r2SCAN predicts that MoZrN₂ (#166) has a unit-cell parameter a of 3.198 Å, a c of 14.98 Å, a crystal density of 8.081 g/cm3, a mean NN distance of 2.228 Å, a shortest N–neighbor distance in the first coordination shell of 2.228 Å and a maximum distance from N to its first-shell neighbors of 2.230 Å.

PBE predicts that tungsten tetraboride (WB₄) (#71) (+1.5% biaxial strain in the (001) plane) has a calculated band-gap energy of 0.0 eV.

rSCAN gives IrW₃Ti₄Si₈ (#6) (at 12 GPa) (remark: doubtful: it relaxed to a cell whose proportions differ from the given one's by over 8%) a density of states within about 0.4 eV of the Fermi energy of 0.551 states/eV per atom.

PBE predicts that Co3S4 (Fd-3m) has a density of states within about 0.4 eV of the Fermi energy of 0.605 states/eV per atom.